Calculated properties

1. α-Ta2C (space group P-3m1): r2SCAN meta-GGA crystal density 14.99 g cm⁻³, cohesion energy 8.54 eV atom⁻¹, total density of states (TDOS) at EF 0.21 per eV per atom; vs lab value: density 15.04 g/cm³ (X-ray); Ta2C (hexagonal): cohesive energy 8.58 eV per atom (atomization energy from thermochemical data at 298 K)